## conversion of adsorbed CH3N(CH2)CH3 and adsorbed oxygen into adsorbed CH3N(CH)CH3 and adsorbed OH on Ru(0001)
r²SCAN+rVV10//rev-vdW-DF2 results
remark: not checked against measurements
ΔE_rxn (species adsorbed separately): 0.55 eV

## loss of one H atom from adsorbed Si2H6 to the Mo(110) surface, leaving SiH3SiH2* and H*, at a fluorine precoverage of 10.7 atoms per nm², slab area 1.12 × 10⁻¹⁴ cm² per cell
optB88-vdW//rev-vdW-DF2 results
remark: not checked against measurements; the layer rearranges into a higher form than its reference, and a lower one may exist; an adsorbed state may be short-lived; it may split as it lands; the layer has a lower arrangement that the search missed
ΔE_rxn (species adsorbed separately): -1.74 eV